Ca2TaIr4Si3 (No. 115); TM; density of states within about 0.4 eV of the Fermi level: 0.510 states/eV per atom
VMoRu6 (No. 38); LDA; density of states within about 0.4 eV of the Fermi level: 1.116 states/eV per atom
Mg3CdZn2O6 (Pmm2), Hg substituting for Zn (site 1 of 2), 1 in 8; r²SCAN; substitution energy: 2.94 eV
La5Pb3S (No. 193), neutral H in an interstitial position (H_i), 36-atom simulation cell; vdW-DF3-opt2; density of states within about 0.4 eV of the Fermi level: 0.717 states/eV per atom
ordered Ga0.75Al0.25P0.25As0.75 (No. 156); HSE06; volume: 22.3 Å³ per atom
Hf6FeSe2 (P31m); vdW-DF2; density of states within about 0.4 eV of the Fermi level: 0.701 states/eV per atom
CuAl2O4 spinel; PBEsol; density of states within about 0.4 eV of the Fermi level: 0.481 states/eV per atom; spin polarisation near the Fermi level: -71.90 %; largest spin moment on one atom: 0.628 μB
Pd2AgSe4 (Fd-3m), neutral Ag-on-Pd antisite, 56-atom cell; r²SCAN; mean outward shift of the defect site's first shell of neighbours: 0.141 Å; largest shift of a host atom: 0.151 Å
GeBiTe3 (P-31m), Pb substituting for Bi, 1 in 6; rSCAN (remark: doubtful: it includes the strain energy of another functional's geometry); substitution energy: 0.01 eV
B3 MgS; HSE06; shear modulus (Hill average): 21.10 GPa; Young's modulus (Hill average): 56.61 GPa; elastic constant C11: 74.81 GPa; elastic constant C12: 51.81 GPa; elastic constant C44: 31.66 GPa; Poisson's ratio (Hill average): 0.341
La4Bi2AsN2 (No. 12); PBEsol (remark: without LO-TO splitting); highest zone-center phonon frequency: 527 cm⁻¹
(100) Ba3LaO4 surface (No. 139), 5.4 Å thick layer; r²SCAN; work function: 2.62 eV